Calculated properties

4H-SiC (P63mc), Fe on Si's site, 4H polytype, hexagonal (h) Si site, charge +1, 1 unpaired electron, no free-carrier scattering, 1e20 defects/cm³, 300 K, relaxation-time approximation | r2SCAN + T-matrix and Boltzmann transport (remark: this method missed its lab check on dopants that give free carriers; the defect's scattering is probably a little low; leaves out scattering by the defect's spin or reorientation) | 50% accumulation frequency of the lattice thermal conductivity 3.3 THz | phonon mean free path ℓ at which the normalised accumulated κ is 50% 1300 nm
IGZO (#160), Li_Zn, ordered structure, -1 charge state, defect concentration 1×10²⁰ cm⁻³, 300 K, RTA, electron-phonon scattering neglected | HSE06 (partly with r2SCAN force constants) + T-matrix and Boltzmann transport (remark: the same calculation in r2SCAN missed its lab check on dopants that give free carriers; the defect's scattering is probably a little low; the real, disordered material conducts heat much less well) | 50% accumulation frequency of the lattice thermal conductivity 1.7 THz | phonon mean free path ℓ at which the normalised accumulated κ is 50% 210 nm
indium mononitride, P_N, neutral defects, 1 × 10²⁰ cm⁻³, 300 K, RTA | r2SCAN + T-matrix and Boltzmann transport (remark: this method missed its lab check) | 50% accumulation frequency of the lattice thermal conductivity 1.9 THz | phonon mean free path ℓ at which the normalised accumulated κ is 50% 210 nm
aluminium arsenide, Co_Al, defect density 1e20 cm-3, -1 charge state, 3 unpaired spins, 300 K, BTE-RTA, electron-phonon scattering not included | PBEsol (partly with r2SCAN force constants) + T-matrix and Boltzmann transport (remark: the same calculation in r2SCAN missed its lab check on dopants that give free carriers; the defect's scattering is probably a little low; leaves out scattering by the defect's spin or reorientation) | 50% accumulation frequency of the lattice thermal conductivity 1.8 THz | phonon mean free path ℓ at which the normalised accumulated κ is 50% 330 nm
boron nitride (#216), As_N, neutral defects, 1 × 10²⁰ cm⁻³, 300 K, RTA | PBEsol (partly with r2SCAN force constants) + T-matrix and Boltzmann transport (remark: the same calculation in r2SCAN missed its lab check) | 50% accumulation frequency of the lattice thermal conductivity 11 THz | phonon mean free path ℓ at which the normalised accumulated κ is 50% 110 nm
monoclinic ZrO2 (P21/c), F on O's site, threefold O site, charge +1, no free-carrier scattering, 1e20 defects/cm³, 300 K, relaxation-time approximation | r2SCAN + T-matrix and Boltzmann transport (remark: this method missed its lab check on dopants that give free carriers; the defect's scattering is probably a little low; the host's anharmonic force constants fit less well than usual) | 50% accumulation frequency of the lattice thermal conductivity 2.8 THz | phonon mean free path ℓ at which the normalised accumulated κ is 50% 28 nm
germanium, Li_i, defects of charge +1 at 1×10²⁰ cm⁻³, 300 K, single-mode relaxation time approximation, no scattering by free electrons or holes | PBEsol (partly with r2SCAN force constants) + T-matrix and Boltzmann transport (remark: the same calculation in r2SCAN missed its lab check on dopants that give free carriers; the host's gap nearly or wholly closes in this functional) | 50% accumulation frequency of the lattice thermal conductivity 1.2 THz | phonon mean free path ℓ at which the normalised accumulated κ is 50% 510 nm
zinc-blende Ge0.5Si0.5 (#216), Zn_Si, ordered structure, -2 charge state, defect concentration 1×10²⁰ cm⁻³, 300 K, RTA, electron-phonon scattering neglected | r2SCAN + T-matrix and Boltzmann transport (remark: this method missed its lab check on dopants that give free carriers; the real, disordered material conducts heat much less well) | 50% accumulation frequency of the lattice thermal conductivity 1.6 THz | phonon mean free path ℓ at which the normalised accumulated κ is 50% 820 nm
indium monophosphide, Ru_In, defects of charge +1 at 1×10²⁰ cm⁻³, 300 K, single-mode relaxation time approximation, no scattering by free electrons or holes | r2SCAN + T-matrix and Boltzmann transport (remark: this method missed its lab check on dopants that give free carriers; the defect's scattering is probably a little low) | 50% accumulation frequency of the lattice thermal conductivity 1.3 THz | phonon mean free path ℓ at which the normalised accumulated κ is 50% 650 nm
indium monoarsenide, Zr_In, defects of charge +1 at 1×10²⁰ cm⁻³, 300 K, single-mode relaxation time approximation, no scattering by free electrons or holes | PBEsol (partly with r2SCAN force constants) + T-matrix and Boltzmann transport (remark: the same calculation in r2SCAN missed its lab check on dopants that give free carriers; the defect's scattering is probably a little low; the host's gap nearly or wholly closes in this functional) | 50% accumulation frequency of the lattice thermal conductivity 0.88 THz | phonon mean free path ℓ at which the normalised accumulated κ is 50% 240 nm
α-aluminum(III) oxide, Ni_Al, defect density 1e20 cm-3, -1 charge state, 2 unpaired spins, 300 K, BTE-RTA, electron-phonon scattering not included | PBEsol (partly with r2SCAN force constants) + T-matrix and Boltzmann transport (remark: the same calculation in r2SCAN missed its lab check on dopants that give free carriers; the defect's scattering is probably a little low; leaves out scattering by the defect's spin or reorientation) | 50% accumulation frequency of the lattice thermal conductivity 4.3 THz | phonon mean free path ℓ at which the normalised accumulated κ is 50% 51 nm
elemental silicon, H_Si, RTA at 300 K, 1×10²⁰ cm⁻³ defects in the +1 charge state, H displaced on relaxation into an interstitial–vacancy-like pair, without phonon–carrier scattering | r2SCAN + T-matrix and Boltzmann transport (remark: this method missed its lab check on dopants that give free carriers; rough, as an atom is too loosely held to be harmonic) | 50% accumulation frequency of the lattice thermal conductivity 2.3 THz | phonon mean free path ℓ at which the normalised accumulated κ is 50% 49 nm
bixbyite In2O3 (Ia-3), Er on In's site, C2-symmetric In site, neutral, 1e20 defects/cm³, 300 K, relaxation-time approximation | r2SCAN + T-matrix and Boltzmann transport (remark: this method missed its lab check) | 50% accumulation frequency of the lattice thermal conductivity 1.5 THz | phonon mean free path ℓ at which the normalised accumulated κ is 50% 120 nm
β-Si3N4 (P63/m), Nb on Si's site, charge +1, no free-carrier scattering, 1e20 defects/cm³, 300 K, relaxation-time approximation | PBEsol (partly with r2SCAN force constants) + T-matrix and Boltzmann transport (remark: the same calculation in r2SCAN missed its lab check on dopants that give free carriers; the defect's scattering is probably a little low; may not be converged in the phonon mesh; this method makes the pure crystal's conductivity far too high) | 50% accumulation frequency of the lattice thermal conductivity 3.1 THz | phonon mean free path ℓ at which the normalised accumulated κ is 50% 110 nm
gallium monoarsenide, Si_As, defects of charge -1 at 1×10²⁰ cm⁻³, 300 K, single-mode relaxation time approximation, no scattering by free electrons or holes | r2SCAN + T-matrix and Boltzmann transport (remark: this method missed its lab check on dopants that give free carriers; the defect's scattering is probably a little low) | 50% accumulation frequency of the lattice thermal conductivity 1.7 THz | phonon mean free path ℓ at which the normalised accumulated κ is 50% 210 nm
rutile tin(IV) oxide, As_Sn, defects of charge +1 at 1×10²⁰ cm⁻³, 300 K, single-mode relaxation time approximation, no scattering by free electrons or holes | HSE06 (partly with r2SCAN force constants) + T-matrix and Boltzmann transport (remark: the same calculation in r2SCAN missed its lab check on dopants that give free carriers; the defect's scattering is probably a little low) | 50% accumulation frequency of the lattice thermal conductivity 2.7 THz | phonon mean free path ℓ at which the normalised accumulated κ is 50% 91 nm
monoclinic hafnium(IV) oxide (#14), N_O, single-mode relaxation-time approximation at 300 K, 1×10²⁰ defects per cm³ of charge -1 on 3-coordinated O sites, excluding scattering by free carriers | HSE06 (partly with r2SCAN force constants) + T-matrix and Boltzmann transport (remark: the same calculation in r2SCAN missed its lab check on dopants that give free carriers; the defect's scattering is probably a little low; the host's anharmonic force constants fit less well than usual) | 50% accumulation frequency of the lattice thermal conductivity 2.3 THz | phonon mean free path ℓ at which the normalised accumulated κ is 50% 42 nm
C (Fd-3m), Pd on C's site, charge -1, 3 unpaired electrons, no free-carrier scattering, 1e20 defects/cm³, 300 K, relaxation-time approximation | PBEsol (partly with r2SCAN force constants) + T-matrix and Boltzmann transport (remark: the same calculation in r2SCAN missed its lab check on dopants that give free carriers; leaves out scattering by the defect's spin or reorientation; from a small supercell, whose images affect the defect strongly) | 50% accumulation frequency of the lattice thermal conductivity 12 THz | phonon mean free path ℓ at which the normalised accumulated κ is 50% 170 nm
aluminium nitride, N vacancy, defects of charge +1 at 1×10²⁰ cm⁻³, 300 K, single-mode relaxation time approximation, no scattering by free electrons or holes | HSE06 (partly with r2SCAN force constants) + T-matrix and Boltzmann transport (remark: the same calculation in r2SCAN missed its lab check on dopants that give free carriers; the defect's scattering is probably a little low; a lower structure may have been missed; this charge state may not be the stable one) | 50% accumulation frequency of the lattice thermal conductivity 3.4 THz | phonon mean free path ℓ at which the normalised accumulated κ is 50% 600 nm
bromellite (beryllium monoxide), C_Be, RTA at 300 K, 1×10²⁰ cm⁻³ defects in the -4 charge state, C displaced on relaxation into an interstitial–vacancy-like pair, without phonon–carrier scattering | HSE06 (partly with r2SCAN force constants) + T-matrix and Boltzmann transport (remark: the same calculation in r2SCAN missed its lab check on dopants that give free carriers; the defect's scattering is probably a little low) | 50% accumulation frequency of the lattice thermal conductivity 7.5 THz | phonon mean free path ℓ at which the normalised accumulated κ is 50% 27 nm
gallium mononitride, Fe_Ga, defect density 1e20 cm-3, +1 charge state, 4 unpaired spins, 300 K, BTE-RTA, electron-phonon scattering not included | HSE06 (partly with r2SCAN force constants) + T-matrix and Boltzmann transport (remark: the same calculation in r2SCAN missed its lab check on dopants that give free carriers; the defect's scattering is probably a little low; leaves out scattering by the defect's spin or reorientation; from a small supercell, whose images affect the defect strongly) | 50% accumulation frequency of the lattice thermal conductivity 2.5 THz | phonon mean free path ℓ at which the normalised accumulated κ is 50% 590 nm
zinc-blende boron monoarsenide, C_B, neutral charge state, 1 unpaired electron, defect concentration 1 × 10²⁰ cm⁻³, T = 300 K, RTA | HSE06 (partly with r2SCAN force constants) + T-matrix and Boltzmann transport (remark: the same calculation in r2SCAN missed its lab check; leaves out scattering by the defect's spin or reorientation; rough, as its electronic state depends on the k-points; the force constants are rough) | 50% accumulation frequency of the lattice thermal conductivity 4.0 THz | phonon mean free path ℓ at which the normalised accumulated κ is 50% 260 nm
zinc-blende AlP (F-43m), interstitial O, neutral, 1e20 defects/cm³, 300 K, relaxation-time approximation | r2SCAN + T-matrix and Boltzmann transport (remark: this method missed its lab check; may not be converged in the phonon mesh; rough, as an atom is too loosely held to be harmonic; its structure depends on the supercell's size) | 50% accumulation frequency of the lattice thermal conductivity 3.2 THz | phonon mean free path ℓ at which the normalised accumulated κ is 50% 130 nm
MgO (Fm-3m), P on O's site, neutral, 1 unpaired electron, 1e20 defects/cm³, 300 K, relaxation-time approximation | HSE06 (partly with r2SCAN force constants) + T-matrix and Boltzmann transport (remark: the same calculation in r2SCAN missed its lab check; leaves out scattering by the defect's spin or reorientation; the change in the bonds probably reaches beyond the atoms calculated) | 50% accumulation frequency of the lattice thermal conductivity 5.5 THz | phonon mean free path ℓ at which the normalised accumulated κ is 50% 28 nm